Relaxed structures from a DFT study of an adlayer of tmeda on Al-terminated NiAl(100)

They can include metastable forms and reference structures, such as a clean host or a free molecule. Learned potentials proposed many of the starting structures, and made any amorphous part.

A slab (Al48C6H16N2Ni36), relaxed in rev-vdW-DF2 with the first 48 atoms held:
108
Lattice="10.3862 0 0 -3.9947 9.5872 0 0 0 30" pbc="T T F"
Al 1.997 0.4 6
Al 5.992 1.198 6
Al -0.399 1.997 6
Al 3.595 2.796 6
Al 7.59 3.595 6
Al 1.198 4.394 6
Al 5.193 5.193 6
Al -1.198 5.992 6
Al 2.796 6.791 6
Al 6.791 7.59 6
Al 0.399 8.389 6
Al 4.394 9.188 6
Ni 0 0 7.44
Ni 3.995 0.799 7.44
Ni 7.989 1.598 7.44
Ni 1.598 2.397 7.44
Ni 5.593 3.196 7.44
Ni -0.799 3.995 7.44
Ni 3.196 4.794 7.44
Ni 7.19 5.593 7.44
Ni 0.799 6.392 7.44
Ni 4.794 7.19 7.44
Ni -1.598 7.989 7.44
Ni 2.397 8.788 7.44
Al 1.997 0.4 8.881
Al 5.992 1.198 8.881
Al -0.399 1.997 8.881
Al 3.595 2.796 8.881
Al 7.59 3.595 8.881
Al 1.198 4.394 8.881
Al 5.193 5.193 8.881
Al -1.198 5.992 8.881
Al 2.796 6.791 8.881
Al 6.791 7.59 8.881
Al 0.399 8.389 8.881
Al 4.394 9.188 8.881
Ni 0 0 10.321
Ni 3.995 0.799 10.321
Ni 7.989 1.598 10.321
Ni 1.598 2.397 10.321
Ni 5.593 3.196 10.321
Ni -0.799 3.995 10.321
Ni 3.196 4.794 10.321
Ni 7.19 5.593 10.321
Ni 0.799 6.392 10.321
Ni 4.794 7.19 10.321
Ni -1.598 7.989 10.321
Ni 2.397 8.788 10.321
Al -0.412 2.037 11.748
Al 4.407 9.148 11.748
Al 2.011 0.371 11.752
Al 5.978 1.227 11.752
Al 3.601 2.82 11.776
Al 7.587 3.616 11.79
Al 1.206 4.418 11.785
Al 5.213 5.194 11.798
Al -1.218 5.991 11.798
Al 2.789 6.767 11.785
Al 6.794 7.569 11.79
Al 0.394 8.365 11.776
Ni -0.006 0.046 13.133
Ni 7.995 1.552 13.133
Ni 1.586 2.354 13.13
Ni 2.409 8.831 13.13
Ni 3.995 0.799 13.195
Ni 5.553 3.19 13.325
Ni -1.559 7.995 13.326
Ni -0.785 4.055 13.361
Ni 3.308 4.814 13.357
Ni 7.19 5.593 13.393
Ni 0.687 6.371 13.357
Ni 4.779 7.13 13.361
Al 1.972 0.429 14.638
Al 6.018 1.169 14.638
Al -0.4 1.974 14.608
Al 3.532 2.725 14.626
Al 7.607 3.471 14.563
Al 1.284 4.324 14.551
Al 2.711 6.861 14.551
Al 6.774 7.714 14.563
Al 0.462 8.46 14.627
Al 4.395 9.211 14.608
Al 5.263 5.162 14.777
Al -1.268 6.023 14.777
H 7.772 4.292 16.881
H 6.608 6.893 16.881
N 5.333 5.237 17.013
N -1.339 5.948 17.013
H -0.205 4.151 17.095
H 3.239 5.518 17.096
H 0.755 5.667 17.096
H 4.199 7.034 17.096
H 6.048 3.233 17.259
H -2.054 7.952 17.259
H 4.293 3.434 17.368
H -0.298 7.752 17.369
C -0.154 5.181 17.478
C 7.846 5.201 17.51
C 4.148 6.004 17.478
C 6.534 5.984 17.51
C 5.256 3.891 17.639
C -1.262 7.294 17.64
H 8.071 4.863 18.539
H 6.309 6.323 18.539
H -0.128 5.163 18.584
H 4.122 6.022 18.584
H 5.324 3.983 18.739
H -1.329 7.202 18.739

A slab (Al48C6H16N2Ni36), relaxed in rev-vdW-DF2 with the first 48 atoms held:
108
Lattice="10.3862 0 0 -3.9947 9.5872 0 0 0 30" pbc="T T F"
Al 1.997 0.4 6
Al 5.992 1.198 6
Al -0.399 1.997 6
Al 3.595 2.796 6
Al 7.59 3.595 6
Al 1.198 4.394 6
Al 5.193 5.193 6
Al -1.198 5.992 6
Al 2.796 6.791 6
Al 6.791 7.59 6
Al 0.399 8.389 6
Al 4.394 9.188 6
Ni 0 0 7.44
Ni 3.995 0.799 7.44
Ni 7.989 1.598 7.44
Ni 1.598 2.397 7.44
Ni 5.593 3.196 7.44
Ni -0.799 3.995 7.44
Ni 3.196 4.794 7.44
Ni 7.19 5.593 7.44
Ni 0.799 6.392 7.44
Ni 4.794 7.19 7.44
Ni -1.598 7.989 7.44
Ni 2.397 8.788 7.44
Al 1.997 0.4 8.881
Al 5.992 1.198 8.881
Al -0.399 1.997 8.881
Al 3.595 2.796 8.881
Al 7.59 3.595 8.881
Al 1.198 4.394 8.881
Al 5.193 5.193 8.881
Al -1.198 5.992 8.881
Al 2.796 6.791 8.881
Al 6.791 7.59 8.881
Al 0.399 8.389 8.881
Al 4.394 9.188 8.881
Ni 0 0 10.321
Ni 3.995 0.799 10.321
Ni 7.989 1.598 10.321
Ni 1.598 2.397 10.321
Ni 5.593 3.196 10.321
Ni -0.799 3.995 10.321
Ni 3.196 4.794 10.321
Ni 7.19 5.593 10.321
Ni 0.799 6.392 10.321
Ni 4.794 7.19 10.321
Ni -1.598 7.989 10.321
Ni 2.397 8.788 10.321
Al 1.986 0.433 11.745
Al 6.803 7.555 11.745
Al 5.997 1.221 11.762
Al -0.405 2.018 11.789
Al 3.61 2.817 11.794
Al 7.609 3.602 11.796
Al 1.18 4.387 11.796
Al 5.179 5.172 11.794
Al -1.192 5.971 11.789
Al 2.791 6.768 11.762
Al 0.41 8.361 11.757
Al 4.383 9.216 11.757
Ni -1.601 8.034 13.127
Ni 6.395 9.541 13.127
Ni 3.961 0.767 13.163
Ni 4.828 7.221 13.164
Ni 2.397 8.788 13.158
Ni 7.954 1.638 13.349
Ni 1.641 2.418 13.326
Ni 5.686 3.206 13.325
Ni 3.105 4.784 13.324
Ni 7.148 5.57 13.327
Ni -0.798 3.995 13.391
Ni 0.834 6.351 13.35
Al 1.987 0.365 14.622
Al 5.925 1.116 14.555
Al -0.366 1.88 14.558
Al 3.671 2.766 14.619
Al 5.118 5.222 14.62
Al -1.23 6.109 14.56
Al 2.864 6.873 14.555
Al 6.802 7.624 14.623
Al 0.382 8.396 14.627
Al 4.412 9.18 14.626
Al 7.634 3.633 14.768
Al 1.157 4.355 14.767
H -0.81 2.569 16.864
H -0.779 5.418 16.867
N 7.745 3.574 17.01
N 1.051 4.409 17.008
H 7.432 1.473 17.086
H 5.939 2.466 17.113
H 2.861 5.512 17.111
H 1.371 6.51 17.092
H 1.195 2.286 17.262
H 7.598 5.696 17.271
H 2.722 3.174 17.381
H 6.072 4.805 17.387
C 6.974 2.393 17.478
C -1.238 3.371 17.497
C -0.35 4.614 17.498
C 1.827 5.587 17.479
C 1.654 3.208 17.643
C 7.14 4.772 17.648
H 9.082 2.967 18.525
H -0.283 5.017 18.526
H 6.973 2.361 18.584
H 1.831 5.615 18.585
H 1.546 3.269 18.742
H 7.248 4.707 18.747

A slab (Al48C6H16N2Ni36), relaxed in rev-vdW-DF2 with the first 48 atoms held:
108
Lattice="10.3862 0 0 -3.9947 9.5872 0 0 0 30" pbc="T T F"
Al 1.997 0.4 6
Al 5.992 1.198 6
Al -0.399 1.997 6
Al 3.595 2.796 6
Al 7.59 3.595 6
Al 1.198 4.394 6
Al 5.193 5.193 6
Al -1.198 5.992 6
Al 2.796 6.791 6
Al 6.791 7.59 6
Al 0.399 8.389 6
Al 4.394 9.188 6
Ni 0 0 7.44
Ni 3.995 0.799 7.44
Ni 7.989 1.598 7.44
Ni 1.598 2.397 7.44
Ni 5.593 3.196 7.44
Ni -0.799 3.995 7.44
Ni 3.196 4.794 7.44
Ni 7.19 5.593 7.44
Ni 0.799 6.392 7.44
Ni 4.794 7.19 7.44
Ni -1.598 7.989 7.44
Ni 2.397 8.788 7.44
Al 1.997 0.4 8.881
Al 5.992 1.198 8.881
Al -0.399 1.997 8.881
Al 3.595 2.796 8.881
Al 7.59 3.595 8.881
Al 1.198 4.394 8.881
Al 5.193 5.193 8.881
Al -1.198 5.992 8.881
Al 2.796 6.791 8.881
Al 6.791 7.59 8.881
Al 0.399 8.389 8.881
Al 4.394 9.188 8.881
Ni 0 0 10.321
Ni 3.995 0.799 10.321
Ni 7.989 1.598 10.321
Ni 1.598 2.397 10.321
Ni 5.593 3.196 10.321
Ni -0.799 3.995 10.321
Ni 3.196 4.794 10.321
Ni 7.19 5.593 10.321
Ni 0.799 6.392 10.321
Ni 4.794 7.19 10.321
Ni -1.598 7.989 10.321
Ni 2.397 8.788 10.321
Al 3.627 2.815 11.741
Al 2.764 6.772 11.741
Al 1.992 0.359 11.752
Al 6.016 1.229 11.765
Al -0.432 2.035 11.791
Al 1.147 4.409 11.792
Al 5.244 5.179 11.792
Al 6.823 7.552 11.791
Al 0.376 8.358 11.765
Al 4.399 9.229 11.752
Al 7.608 3.622 11.851
Al -1.217 5.966 11.851
Ni 3.984 0.817 13.117
Ni 1.628 2.369 13.094
Ni 4.764 7.218 13.095
Ni 2.408 8.771 13.117
Ni 0 0.001 13.194
Ni 3.195 4.793 13.166
Ni 8.004 1.617 13.353
Ni 5.606 3.201 13.356
Ni 0.784 6.386 13.356
Ni -1.612 7.971 13.352
Ni -0.883 4.05 13.575
Ni 7.272 5.539 13.572
Al 2.017 0.435 14.617
Al 5.952 1.1 14.567
Al -0.298 1.957 14.609
Al 3.556 2.775 14.579
Al 1.278 4.322 14.601
Al 5.112 5.266 14.6
Al 2.835 6.813 14.579
Al 6.689 7.632 14.609
Al 0.44 8.488 14.566
Al 4.374 9.153 14.617
Al 7.506 3.475 14.85
Al -1.116 6.114 14.85
H 7.081 5.391 17.043
H 5.535 2.108 17.058
N 7.283 3.321 17.068
H 5.224 3.865 17.085
H -0.695 4.203 17.05
H 1.162 5.724 17.086
N -0.896 6.272 17.068
H 0.855 7.481 17.058
H 7.717 1.27 17.308
H -1.327 8.325 17.301
H 9.151 2.307 17.354
H -2.762 7.288 17.353
C 5.876 3.068 17.471
C 0.511 6.522 17.472
C 7.638 4.65 17.641
C -1.254 4.945 17.644
C 8.101 2.235 17.667
C -1.712 7.361 17.664
H 5.813 3.04 18.575
H 0.574 6.551 18.575
H 7.246 4.694 18.675
H -0.867 4.904 18.679
H 8.032 2.277 18.769
H -1.641 7.323 18.767

A slab (Al48C6H16N2Ni36), relaxed in rev-vdW-DF2 with the first 48 atoms held:
108
Lattice="10.3862 0 0 -3.9947 9.5872 0 0 0 30" pbc="T T F"
Al 1.997 0.4 6
Al 5.992 1.198 6
Al -0.399 1.997 6
Al 3.595 2.796 6
Al 7.59 3.595 6
Al 1.198 4.394 6
Al 5.193 5.193 6
Al -1.198 5.992 6
Al 2.796 6.791 6
Al 6.791 7.59 6
Al 0.399 8.389 6
Al 4.394 9.188 6
Ni 0 0 7.44
Ni 3.995 0.799 7.44
Ni 7.989 1.598 7.44
Ni 1.598 2.397 7.44
Ni 5.593 3.196 7.44
Ni -0.799 3.995 7.44
Ni 3.196 4.794 7.44
Ni 7.19 5.593 7.44
Ni 0.799 6.392 7.44
Ni 4.794 7.19 7.44
Ni -1.598 7.989 7.44
Ni 2.397 8.788 7.44
Al 1.997 0.4 8.881
Al 5.992 1.198 8.881
Al -0.399 1.997 8.881
Al 3.595 2.796 8.881
Al 7.59 3.595 8.881
Al 1.198 4.394 8.881
Al 5.193 5.193 8.881
Al -1.198 5.992 8.881
Al 2.796 6.791 8.881
Al 6.791 7.59 8.881
Al 0.399 8.389 8.881
Al 4.394 9.188 8.881
Ni 0 0 10.321
Ni 3.995 0.799 10.321
Ni 7.989 1.598 10.321
Ni 1.598 2.397 10.321
Ni 5.593 3.196 10.321
Ni -0.799 3.995 10.321
Ni 3.196 4.794 10.321
Ni 7.19 5.593 10.321
Ni 0.799 6.392 10.321
Ni 4.794 7.19 10.321
Ni -1.598 7.989 10.321
Ni 2.397 8.788 10.321
Al 5.99 1.196 11.724
Al 3.597 2.799 11.724
Al 1.983 0.35 11.795
Al -0.399 1.997 11.766
Al 7.605 3.645 11.795
Al 1.178 4.417 11.765
Al 5.25 5.216 11.784
Al -1.225 6.013 11.839
Al 2.796 6.791 11.775
Al 6.818 7.569 11.839
Al 0.343 8.366 11.784
Al 4.415 9.165 11.765
Ni 7.947 1.599 13.147
Ni 1.64 2.396 13.147
Ni 3.251 4.777 13.128
Ni 2.342 8.805 13.128
Ni 4.006 0.837 13.156
Ni 5.581 3.157 13.156
Ni -0.797 4.042 13.338
Ni 0.766 6.421 13.336
Ni 4.827 7.161 13.336
Ni 6.39 9.54 13.338
Ni 7.248 5.66 13.564
Ni -1.655 7.922 13.564
Al -0.399 1.997 14.522
Al 1.321 4.364 14.542
Al 4.272 9.218 14.542
Al 2.046 0.488 14.613
Al 5.979 1.2 14.642
Al 3.608 2.795 14.642
Al 7.542 3.507 14.613
Al 5.154 5.091 14.615
Al 2.796 6.791 14.597
Al 0.439 8.491 14.615
Al -1.079 5.924 14.845
Al 6.672 7.658 14.845
H 7.412 5.478 17.044
H -1.818 8.104 17.044
H 9.262 0.023 17.057
H 0.63 0.354 17.088
H -1.427 3.64 17.088
H 0.327 3.972 17.057
N -0.906 5.705 17.067
N 6.501 7.878 17.067
H 1.138 6.161 17.306
H 4.456 7.422 17.307
H 5.508 5.999 17.352
H 0.086 7.584 17.352
C -0.636 4.301 17.473
C 6.23 9.281 17.473
C -2.24 6.045 17.641
C -2.552 7.537 17.641
C 0.17 6.535 17.666
C 5.425 7.048 17.666
H -0.604 4.242 18.577
H 6.198 9.341 18.577
H -2.277 5.656 18.675
H -2.514 7.927 18.675
H 0.127 6.465 18.769
H 5.468 7.117 18.769

A slab (Al48C12H32N4Ni36), relaxed in rev-vdW-DF2 with the first 48 atoms held:
132
Lattice="10.3862 0 0 -3.9947 9.5872 0 0 0 30" pbc="T T F"
Al 1.997 0.4 6
Al 5.992 1.198 6
Al -0.399 1.997 6
Al 3.595 2.796 6
Al 7.59 3.595 6
Al 1.198 4.394 6
Al 5.193 5.193 6
Al -1.198 5.992 6
Al 2.796 6.791 6
Al 6.791 7.59 6
Al 0.399 8.389 6
Al 4.394 9.188 6
Ni 0 0 7.44
Ni 3.995 0.799 7.44
Ni 7.989 1.598 7.44
Ni 1.598 2.397 7.44
Ni 5.593 3.196 7.44
Ni -0.799 3.995 7.44
Ni 3.196 4.794 7.44
Ni 7.19 5.593 7.44
Ni 0.799 6.392 7.44
Ni 4.794 7.19 7.44
Ni -1.598 7.989 7.44
Ni 2.397 8.788 7.44
Al 1.997 0.4 8.881
Al 5.992 1.198 8.881
Al -0.399 1.997 8.881
Al 3.595 2.796 8.881
Al 7.59 3.595 8.881
Al 1.198 4.394 8.881
Al 5.193 5.193 8.881
Al -1.198 5.992 8.881
Al 2.796 6.791 8.881
Al 6.791 7.59 8.881
Al 0.399 8.389 8.881
Al 4.394 9.188 8.881
Ni 0 0 10.321
Ni 3.995 0.799 10.321
Ni 7.989 1.598 10.321
Ni 1.598 2.397 10.321
Ni 5.593 3.196 10.321
Ni -0.799 3.995 10.321
Ni 3.196 4.794 10.321
Ni 7.19 5.593 10.321
Ni 0.799 6.392 10.321
Ni 4.794 7.19 10.321
Ni -1.598 7.989 10.321
Ni 2.397 8.788 10.321
Al 2.026 0.379 11.787
Al 5.979 1.207 11.758
Al -0.4 1.998 11.773
Al 3.607 2.788 11.758
Al 7.561 3.616 11.787
Al 1.198 4.395 11.752
Al 5.223 5.173 11.787
Al -1.211 6.002 11.759
Al 2.796 6.791 11.773
Al 6.803 7.581 11.759
Al 0.369 8.409 11.787
Al 4.394 9.188 11.752
Ni 7.929 1.632 13.23
Ni 1.656 2.364 13.229
Ni -0.849 4.039 13.225
Ni 3.246 4.751 13.222
Ni 0.74 6.428 13.234
Ni 4.852 7.155 13.233
Ni 2.345 8.832 13.223
Ni -3.946 9.545 13.224
Ni 4.042 0.882 13.35
Ni 5.543 3.113 13.349
Ni 7.239 5.676 13.355
Ni -1.647 7.909 13.354
Al -0.4 1.998 14.534
Al 1.199 4.395 14.465
Al 2.796 6.792 14.536
Al 4.391 9.188 14.466
Al 2.015 0.381 14.602
Al 7.57 3.616 14.6
Al 5.211 5.17 14.602
Al 0.381 8.414 14.602
Al 6.067 1.159 14.734
Al 3.516 2.839 14.733
Al -1.122 5.952 14.735
Al 6.712 7.634 14.734
H 0.625 0.283 17.024
H -1.432 3.718 17.018
H 0.293 4.041 16.959
H 2.085 4.748 16.987
H 3.809 5.078 17.032
H 1.775 8.514 17.035
H 3.499 8.845 16.988
H 5.292 9.55 16.961
H 4.233 0.7 17.078
N 6.276 0.962 17.142
N 3.301 3.044 17.145
H 5.342 3.307 17.081
H 7.425 5.491 17.066
N -0.918 5.751 17.12
N 6.5 7.838 17.124
H -1.844 8.1 17.074
H 1.086 6.374 17.218
H 4.496 7.214 17.215
H 8.279 1.584 17.252
H 1.298 2.419 17.252
C -0.64 4.347 17.443
C 6.223 9.242 17.447
C 3.022 4.448 17.465
C 2.562 9.146 17.465
H 2.466 1.148 17.599
H 7.112 2.859 17.583
H 5.66 5.944 17.576
H -0.078 7.646 17.569
C 4.949 1.261 17.707
C 7.324 1.797 17.748
C 4.628 2.744 17.71
C -2.243 6.052 17.692
C 0.135 6.583 17.725
C 5.445 7.008 17.727
C -2.563 7.535 17.696
C 2.252 2.212 17.754
H -0.576 4.207 18.543
H 6.156 9.382 18.547
H 2.965 4.593 18.565
H 2.62 9.005 18.565
H 4.891 0.853 18.738
H 4.686 3.15 18.741
H -2.295 5.644 18.723
H -2.512 7.938 18.729
H 7.404 1.595 18.837
H 2.166 2.423 18.841
H 0.223 6.371 18.811
H 5.351 7.222 18.811

A slab (Al48C12H32N4Ni36), relaxed in rev-vdW-DF2 with the first 48 atoms held:
132
Lattice="10.3862 0 0 -3.9947 9.5872 0 0 0 30" pbc="T T F"
Al 1.997 0.4 6
Al 5.992 1.198 6
Al -0.399 1.997 6
Al 3.595 2.796 6
Al 7.59 3.595 6
Al 1.198 4.394 6
Al 5.193 5.193 6
Al -1.198 5.992 6
Al 2.796 6.791 6
Al 6.791 7.59 6
Al 0.399 8.389 6
Al 4.394 9.188 6
Ni 0 0 7.44
Ni 3.995 0.799 7.44
Ni 7.989 1.598 7.44
Ni 1.598 2.397 7.44
Ni 5.593 3.196 7.44
Ni -0.799 3.995 7.44
Ni 3.196 4.794 7.44
Ni 7.19 5.593 7.44
Ni 0.799 6.392 7.44
Ni 4.794 7.19 7.44
Ni -1.598 7.989 7.44
Ni 2.397 8.788 7.44
Al 1.997 0.4 8.881
Al 5.992 1.198 8.881
Al -0.399 1.997 8.881
Al 3.595 2.796 8.881
Al 7.59 3.595 8.881
Al 1.198 4.394 8.881
Al 5.193 5.193 8.881
Al -1.198 5.992 8.881
Al 2.796 6.791 8.881
Al 6.791 7.59 8.881
Al 0.399 8.389 8.881
Al 4.394 9.188 8.881
Ni 0 0 10.321
Ni 3.995 0.799 10.321
Ni 7.989 1.598 10.321
Ni 1.598 2.397 10.321
Ni 5.593 3.196 10.321
Ni -0.799 3.995 10.321
Ni 3.196 4.794 10.321
Ni 7.19 5.593 10.321
Ni 0.799 6.392 10.321
Ni 4.794 7.19 10.321
Ni -1.598 7.989 10.321
Ni 2.397 8.788 10.321
Al 2.004 0.408 11.748
Al 2.804 6.774 11.74
Al 0.386 8.396 11.732
Al 5.986 1.239 11.787
Al -0.397 2.005 11.782
Al 3.635 2.798 11.792
Al 7.576 3.613 11.796
Al 1.201 4.356 11.77
Al 5.216 5.181 11.806
Al -1.266 5.99 11.784
Al 6.781 7.565 11.785
Al 4.423 9.199 11.769
Ni 0.752 6.362 13.058
Ni 2.402 8.795 13.128
Ni 0.097 0.005 13.266
Ni 3.975 0.747 13.256
Ni 7.974 1.651 13.267
Ni 1.661 2.366 13.252
Ni -0.833 4.032 13.295
Ni 3.211 4.782 13.258
Ni 4.727 7.156 13.283
Ni -1.605 8.055 13.261
Ni 5.675 3.27 13.453
Ni 7.154 5.488 13.482
Al 2.66 6.799 14.543
Al 6.77 7.58 14.529
Al 0.456 8.315 14.543
Al 4.396 9.21 14.54
Al 5.971 1.129 14.602
Al -0.345 1.997 14.554
Al 3.627 2.77 14.601
Al 1.198 4.414 14.613
Al -1.146 6.072 14.625
Al 2.037 0.414 14.74
Al 7.698 3.528 14.809
Al 5.063 5.258 14.771
H 5.265 7.604 16.945
H -0.163 8.738 16.922
H 5.752 3.172 17.019
H 6.909 5.751 16.982
N 2.113 0.34 17.083
H 7.212 1.313 17.148
H 8.964 1.57 17.059
N 7.812 3.35 17.101
N 4.844 5.535 17.093
H 3.543 7.207 17.092
H 6.558 9.165 17.146
H 4.133 0.863 17.195
H 0.689 1.878 17.245
H 2.367 2.43 17.212
H -2.531 7.922 17.218
H -0.529 3.813 17.311
H 2.819 5.015 17.319
H -1.586 5.222 17.408
C 4.551 6.939 17.445
C 3.501 0.02 17.52
C 8.036 1.945 17.514
H 3.941 3.655 17.495
C 1.701 1.654 17.61
C 6.48 3.721 17.643
C 6.191 5.216 17.629
C -2.842 8.918 17.566
C -1.494 4.167 17.701
C 3.795 4.715 17.731
H 0.751 7.136 17.759
H 4.609 7.071 18.544
H 8.095 1.887 18.619
H 1.702 1.667 18.717
H 6.401 3.331 18.677
H 6.28 5.633 18.652
H -2.9 8.911 18.67
H -1.518 4.076 18.805
H 3.806 4.863 18.829
C 0.655 7.074 18.855
C -0.276 9.303 19.003
H 0.477 6.019 19.112
H 4.748 0.056 19.277
H 1.628 7.383 19.308
N -0.452 7.888 19.341
H 3.03 0.304 19.63
C -0.627 7.712 20.773
H -0.789 6.647 20.998
H -1.506 8.275 21.119
H 0.258 8.054 21.361

A slab (Al48C12H32N4Ni36), relaxed in rev-vdW-DF2 with the first 48 atoms held:
132
Lattice="10.3862 0 0 -3.9947 9.5872 0 0 0 30" pbc="T T F"
Al 1.997 0.4 6
Al 5.992 1.198 6
Al -0.399 1.997 6
Al 3.595 2.796 6
Al 7.59 3.595 6
Al 1.198 4.394 6
Al 5.193 5.193 6
Al -1.198 5.992 6
Al 2.796 6.791 6
Al 6.791 7.59 6
Al 0.399 8.389 6
Al 4.394 9.188 6
Ni 0 0 7.44
Ni 3.995 0.799 7.44
Ni 7.989 1.598 7.44
Ni 1.598 2.397 7.44
Ni 5.593 3.196 7.44
Ni -0.799 3.995 7.44
Ni 3.196 4.794 7.44
Ni 7.19 5.593 7.44
Ni 0.799 6.392 7.44
Ni 4.794 7.19 7.44
Ni -1.598 7.989 7.44
Ni 2.397 8.788 7.44
Al 1.997 0.4 8.881
Al 5.992 1.198 8.881
Al -0.399 1.997 8.881
Al 3.595 2.796 8.881
Al 7.59 3.595 8.881
Al 1.198 4.394 8.881
Al 5.193 5.193 8.881
Al -1.198 5.992 8.881
Al 2.796 6.791 8.881
Al 6.791 7.59 8.881
Al 0.399 8.389 8.881
Al 4.394 9.188 8.881
Ni 0 0 10.321
Ni 3.995 0.799 10.321
Ni 7.989 1.598 10.321
Ni 1.598 2.397 10.321
Ni 5.593 3.196 10.321
Ni -0.799 3.995 10.321
Ni 3.196 4.794 10.321
Ni 7.19 5.593 10.321
Ni 0.799 6.392 10.321
Ni 4.794 7.19 10.321
Ni -1.598 7.989 10.321
Ni 2.397 8.788 10.321
Al 2.016 0.399 11.739
Al -0.41 2.007 11.732
Al 7.585 3.586 11.748
Al 6.006 1.161 11.792
Al 3.631 2.809 11.77
Al 1.175 4.457 11.784
Al 5.187 5.188 11.782
Al -1.179 6.011 11.785
Al 2.775 6.797 11.796
Al 6.792 7.559 11.769
Al 0.419 8.372 11.806
Al 4.355 9.178 11.787
Ni 1.607 2.452 13.058
Ni 6.388 9.58 13.129
Ni 4.012 0.789 13.258
Ni 8.029 1.636 13.255
Ni 5.646 3.15 13.252
Ni -0.862 3.976 13.261
Ni 3.148 4.811 13.296
Ni 7.223 5.501 13.266
Ni 4.739 7.185 13.267
Ni -1.592 8.064 13.282
Ni 0.881 6.465 13.482
Ni 2.36 8.684 13.453
Al 1.938 0.522 14.543
Al -0.309 1.974 14.543
Al -1.198 6.016 14.529
Al 6.771 7.579 14.54
Al 6.029 1.179 14.6
Al 3.577 2.789 14.613
Al 1.145 4.315 14.626
Al 5.215 5.143 14.554
Al 4.45 9.233 14.602
Al 7.592 3.554 14.74
Al 2.9 6.718 14.809
Al 0.29 8.484 14.771
H -0.937 2.381 16.922
H -1.799 7.397 16.946
H 0.544 6.592 16.983
H 2.48 8.652 17.019
N 7.69 3.511 17.083
H 7.648 5.601 17.149
H 5.195 6.305 17.058
N 3.108 6.682 17.1
H 4.757 8.02 17.148
N -0.051 8.581 17.093
H -2.094 9.139 17.093
H 7.983 1.445 17.189
H 5.858 2.476 17.212
H 5.725 4.237 17.244
H -1.092 4.879 17.219
H 3.645 1.063 17.319
H 3.468 4.616 17.31
H 1.76 5.049 17.407
C -1.46 8.312 17.445
H 5.332 0.551 17.494
C 8.518 2.351 17.518
C 4.491 7.016 17.513
C 6.319 3.388 17.61
C 8.255 4.784 17.567
C 0.762 7.46 17.629
C 2.253 7.769 17.642
C 4.298 0.278 17.73
C 2.77 5.371 17.699
H 0.893 2.175 17.761
H -1.558 8.207 18.545
H 4.567 6.983 18.618
H 6.307 3.382 18.716
H 8.24 4.838 18.671
H 0.412 7.218 18.652
H 2.582 7.991 18.677
H 4.166 0.211 18.829
H 2.844 5.428 18.804
C 0.909 2.272 18.858
C 8.879 2.26 19.002
H 1.81 2.844 19.127
H 1.001 1.25 19.298
H 8.964 1.177 19.269
N -0.274 2.969 19.351
H 8.066 2.661 19.629
C -0.183 3.179 20.786
H 0.732 3.743 21.021
H -1.048 3.761 21.139
H -0.152 2.223 21.36
